Within r²SCAN+rVV10, ScAlN2(010) [wurtzite (10-10)] on Ca2ZnN2(001) is found to have a work of separation (WoS) of 1.25 J/m^2, a shortest distance across the interface of 2.27 Å and an interface dipole potential step ΔV of 1.09 eV.